First-principles data

* Ba2In2O5 (C2/m), Pb substituting for In, 1 in 8: mBEEF total spin moment per cell 1 μB, maximum atom-resolved spin moment 0.238 μB
* Na2SnBr4 (Cmmm, No. 65), Tl_Sn, on 1 of 4 sublattice sites: AM05 (remark: doubtful: the moment doesn't fit the electron count, so bands are partly filled on this k-mesh) total spin moment per cell 0.791 μB, maximum atom-resolved spin moment 0.197 μB